Simulation summary

Calculations on cubic Cr4Ga13Si4 in F-43m with DFT (PBE) yield a cell length a of 11.01 Å.
With DFT (PBE), we obtain for tetragonal spinel ZnV2O4 (+1.2% strain applied along the [110] axis) an average lateral strain of -0.458 %.
With DFT (PBE), we obtain for orthorhombic GaAlO3 in Pmn2_1 ((001)-plane biaxial strain: -1%) (remark: doubtful) a m_h* (harmonic average over directions) of 2.734 m₀.
With DFT (PBE), we obtain for rhombohedral TaTiCSi in R3m a V/N of 14 Å³ per atom.
With PW91, we obtain for rhombohedral CdZnSe2 in R3m a V/N of 26 Å³ per atom.
Calculations on trigonal Tl2Ga2SSe3 in P3m1 with HSE06@PBE (remark: doubtful: the gap is so narrow that the bands may be crossed or inverted) yield a theoretical direct band gap of 0.108 eV.
With WC, we obtain for orthorhombic SrPbZr2O6 in Pmm2 (remark: doubtful: it includes the strain energy of another functional's geometry) an E_f of -2.9 eV atom⁻¹.
With DFT (PBEsol), we obtain for rhombohedral AgCrSSe in R3m a largest atomic spin magnetic moment of 2.713 μ_B.
With DFT-LDA, we obtain for TiSnS3Se in P3m1 (remark: doubtful: it includes the strain energy of another functional's geometry) an E_f of -0.9 eV atom⁻¹.
With DFT (r2SCAN), we obtain for trigonal KMgNiO6I in P312 a net magnetic moment μ of 0.2 μB/atom.
With DFT (PBEsol), we obtain for wurtzite InP in P63mc (+1.2% uniaxial strain along [0001]) an average lateral strain of -0.264 %.
Calculations on monoclinic HfZr4NbN6 in Cm with LAK (remark: doubtful: it includes the strain energy of another functional's geometry) yield an E_f of -1.7 eV atom⁻¹.
Calculations on monoclinic HfSi3C2Ge2 in Pm with DFT (r2SCAN) yield a N(E) within ~0.2 eV of E_F of 0.080 states/eV per atom.
With PET-OMat-S (machine-learned potential), we obtain for rhombohedral In4AlN3P2 in R3m a lowest ω_opt(Γ) (< 0 if imaginary) of 39.91 cm⁻¹.
With MACE-MPA-0 (machine-learned potential), we obtain for orthorhombic Pb4Zn2Se4TeS in Amm2 a V/N of 29 Å³ per atom.
With SevenNet-0+D3(BJ) (machine-learned potential), we obtain for TiSi2O6 in C222 (at 12 GPa) a V/N of 14 Å³ per atom.